First-principles data

TaNbSiC₃ [P3m1] by r²SCAN -> crystal density 7.267 g/cm3, average nearest-neighbour interatomic distance 1.996 Å, lattice constant a 3.261 Å, unit-cell edge length c 8.385 Å, mean bond length between the Nb site and its 4 nearest neighbours 2.083 Å
TiSn3O8 [Immm] by MS-B86bl -> ΔEf -1.9 eV per atom
InGa₅P₆ [R3] by r²SCAN -> electron effective mass 0.18 m0
NaScGeO₄ [I4̄] by GW (G0W0@HSE06) -> theoretical lowest direct bandgap 6.979 eV
PtAg₂Au [P4/mmm] by HSE12 -> theoretical energy gap 0.0 eV
LuCuO2 [R-3m] by MACE-MPA-0 (machine-learned potential) -> bulk modulus K 130 GPa
Hf3VO8 [Immm] by r²SCAN -> avg. distance from Hf to its 6 NNs 2.080 Å
BaZnS2 [R-3m] by rMS-RPBEl -> electron effective mass 0.44 m0